Computed values

Mg₂SnGeAs₄ (I4̄) was studied in GGA-PBEsol, where its bulk elastic modulus equals 54 GPa.
Cd₄Zn₃Se₇ (R3m) was studied in PET-OMat-S (machine-learned potential), where its bulk elastic modulus equals 48 GPa.